1. O-terminated TiN(111) with 1 ML O on the sites of the next N layer and H on 1/3 of the O atoms, reaction O-H* + Hf(OiPr)4 → O-Hf(OiPr)3* + iPrOH (Hf(OiPr)4 = tetraisopropoxohafnium), 1.62 nm² supercell: r2SCAN+rVV10 length of the new Hf-O bond in the product 1.99 Å